Simulation summary

compound	space group	system	theory	result
GeSi2O6	C2/c	at 600 K	r²SCAN	Γ_4ph as a percentage of Γ_total for heat-carrying phonons 11; Wigner coherence term as a percentage of total κ_L 20
CuV2O6	C2/c	at 300 K	r²SCAN	Γ_4ph as a percentage of Γ_total for heat-carrying phonons 12; Wigner coherence term as a percentage of total κ_L 16
MnHC2O3	P21/c	at 300 K	r²SCAN	Γ_4ph as a percentage of Γ_total for heat-carrying phonons 12; Wigner coherence term as a percentage of total κ_L 17
SrAlGeH	P3m1	at 600 K	r²SCAN	Γ_4ph as a percentage of Γ_total for heat-carrying phonons 25
3R graphite (C)	-	at 300 K	r2SCAN+rVV10	Γ_4ph as a percentage of Γ_total for heat-carrying phonons 5
AgScP2O7	C2	at 300 K	r²SCAN	Γ_4ph as a percentage of Γ_total for heat-carrying phonons 16
Sr2CoTaO6	Fm-3m	at 600 K	r2SCAN+U	Γ_4ph as a percentage of Γ_total for heat-carrying phonons 24; Wigner coherence term as a percentage of total κ_L 21
LaMn3Ga4O12	Im-3	at 600 K	r2SCAN+U	Γ_4ph as a percentage of Γ_total for heat-carrying phonons 9; Wigner coherence term as a percentage of total κ_L 17